According to r2SCAN meta-GGA, the (110) AgZn₂BO₄ surface in I-42m, #121 has a surface energy per unit area of 0.9 J/m2. According to DFT (PBEsol), the (110) HoIn surface in Pm-3m, #221 has a surface energy per unit area of 1.0 J/m2. According to r2SCAN meta-GGA, the (30-1) SbAs₂Se₆ surface in C2/c, #15 has a surface energy per unit area of 0.1 J/m2. At the r2SCAN+D4 level, the (102) Ho₃AlC₃ surface in Pnma, #62 (remark: perhaps lowered by a distortion) shows a surface energy per unit area of 1.8 J/m2. At the r2SCAN meta-GGA level, the (041) surface of TaMoB in Cmcm shows a surface energy per unit area of 3.5 J/m2. According to r2SCAN meta-GGA, the (001) surface of Sc6MgRu5 in Immm has a surface energy per unit area of 1.8 J/m2. According to r2SCAN meta-GGA, the (021) Ba₅Ga₄Se₁₀ surface in C2, #5 (remark: perhaps lowered by a distortion) has a surface energy per unit area of 0.4 J/m2. According to r2SCAN+rVV10, the (111) CuHg₃Cd₈Te₁₂ surface in P1, #1 has a surface energy per unit area of 0.4 J/m2. At the r2SCAN+rVV10 level, the (0001) surface of Sb4As3 in R-3m shows a surface energy per unit area of 0.2 J/m2. According to r2SCAN meta-GGA, the (011) Ti₃Ni₂ surface in Pmmm, #47 (NSP calculation) has a surface energy per unit area of 2.3 J/m2. According to r2SCAN meta-GGA, the (10-10) HfZr₂Mn₈Al surface in P3m1, #156 has a surface energy per unit area of 1.8 J/m2. According to r2SCAN meta-GGA, the (211) A15 Nb₃Pt surface in Pm-3n, #223 has a surface energy per unit area of 2.5 J/m2. At the r2SCAN+rVV10 level, the (110) ZnIn₂SnP₄ surface in I-42m, #121 shows a surface energy per unit area of 0.9 J/m2. According to r2SCAN+rVV10, the (21-32) BaPd₃Cu₂ surface in P6/mmm, #191 has a surface energy per unit area of 1.6 J/m2. At the r2SCAN meta-GGA level, the (10-12) LuAuGe surface in P6₃mc, #186 shows a surface energy per unit area of 1.2 J/m2. According to r2SCAN+D4, the (11-2) AgHgBr₃ surface in C2/m, #12 has a surface energy per unit area of 0.2 J/m2. At the r2SCAN meta-GGA level, the (2-10) Bi₁₇In₆GaO₃₆ surface in P1, #1 shows a surface energy per unit area of 0.4 J/m2. According to r2SCAN meta-GGA, the (012) surface of Ti2Si3 in Fmmm has a surface energy per unit area of 1.6 J/m2. At the r2SCAN meta-GGA level, the (0001) kagome FeSn surface in P6/mmm, #191 shows a surface energy per unit area of 1.0 J/m2. At the r2SCAN meta-GGA level, the (100) Na₄UMo₄O₁₆ surface in I4₁/a, #88 shows a surface energy per unit area of 0.5 J/m2. At the RPBE level, the (111) surface of Pd13B2 in P-1 shows a surface energy per unit area of 1.2 J/m2. According to r2SCAN meta-GGA, the (102) surface of Au3AsS4 in I-42m (remark: perhaps lowered by a distortion) has a surface energy per unit area of 0.0 J/m2. According to r2SCAN meta-GGA, the (103) CuHg₂BS₄ surface in I-4, #82 has a surface energy per unit area of 0.4 J/m2. At the r2SCAN+rVV10 level, the (10-11) Pt₂BiSb surface in P-6m2, #187 shows a surface energy per unit area of 1.0 J/m2.